First-principles data

rhombohedral Al2Cu5Pt [#166], pressure: 6 GPa | DFT (r2SCAN) | change in volume -3.262 %
tetragonal SbAlO3 [#99], pressure: 1 GPa | rev-vdW-DF2 | change in volume -0.921 %